Computed values

Compound; Symmetry; Case; Theory; Remark; Calculated band gap [eV]; experiment
monoclinic ordered Mg0.5Zn0.5SiO3; C2/c, No. 15; (001) surface plane, 7.4 Å film; r2SCAN+D3(BJ); -; 3.28; -
monoclinic V8Al; C2/m, No. 12; -; r2SCAN; -; 0.00; -
triclinic copper niobate; P-1, No. 2; -; HLE16; not the ground state; 0.36; CuNb2O6 (phase not stated): band gap 1.9 eV (powder, p-type, solution combustion synthesis, calcined at 600 C)
monoclinic ordered Mg0.5Cd0.5Te; Cm, No. 8; -; HSE03; -; 2.13; -
rhombohedral Sc4Co2Cu; R-3m, No. 166; (10-11) surface plane, 11.2 Å film; HISS; -; 0.00; -
YSc3Ge8; C222; -; HSE06; -; 0.00; -
monoclinic LaInZnTe3; P21/m, No. 11; -; HSE06; -; 0.98; -
tetragonal Fr2NbSeBr5; I4mm, No. 107; (100) surface plane, 15.1 Å film; HSE06; -; 2.43; -
trigonal Ru3Pt2Ni; P3m1, No. 156; (11-20) surface plane, 5.4 Å film; HISS; -; 0.00; -
L12 TiIr3; -; -; HSE06; -; 0.00; -
CrRu2Sn; Fm-3m; -; PBEsol+DMFT; not the ground state; 0.00; -
tetragonal Ta8Co; I4/mmm, No. 139; -; HSE06; -; 0.00; -
tetragonal Cs2CuAuCl2Br4; I4/mmm, No. 139; -; HSE06; -; 1.43; -
hexagonal BaTlSb; P63mc, No. 186; -; vdW-DF3-opt2; -; 0.81; -
tetragonal ordered Cs1.5K0.25Na0.25S; I-42m, No. 121; -; DD-r2SCANH; -; 3.68; -
CaMg2Cu4; -; (100) thin film, about 8 Å thick (on the ordered crystal's own axes); r2SCAN; -; 0.00; -